Computed values

In₂AlAs₃ (space group P3m1)
functional: SevenNet-l3i5 (machine-learned potential)
lowest optical phonon at the zone centre (negative if imaginary): 41.03 cm⁻¹

Ba₂Cr₂Ir₄Ge₃ (space group Cmcm)
functional: DFT-PBE
net moment: 0.5 μB/atom

AlBNP (space group Pm)
functional: PBE+SOC
density of states within about 0.2 eV of the Fermi level: 0.106 states/eV per atom

Nb₂SeTe₃, sheet
functional: WC
density of states within about 0.2 eV of the Fermi level: 0.906 states/eV per atom

Pb₂Ti₂N₃F₃ (space group Pmmm)
functional: SevenNet-l3i5 (machine-learned potential)
lowest optical phonon at the zone centre (negative if imaginary): -187.2 cm⁻¹

Y₂ScInN₄ (space group R-3m), +2% biaxial strain in the (10-10) plane
functional: DFT-PBE
lattice constant a: 3.377 Å
lattice constant c: 33.19 Å
density: 5.890 g/cm³
mean distance to the nearest neighbour: 2.341 Å
shortest distance from N to its first shell of neighbours: 2.316 Å
longest distance from N to its first shell of neighbours: 2.457 Å

rock-salt ScS (space group Fm-3m), +1.5% biaxial strain in the (110) plane, other dimensions held
functional: BLYP
density of states within about 0.2 eV of the Fermi level: 0.634 states/eV per atom
mean Fermi velocity: 6.215 10⁵ m/s
energy relative to the unstrained cell: 5.424 meV/atom
mean in-plane stress, positive in tension: 2.862 GPa

PtCoB2 (space group I-4m2)
functional: DFT-r2SCAN
density of states within about 0.2 eV of the Fermi level: 0.264 states/eV per atom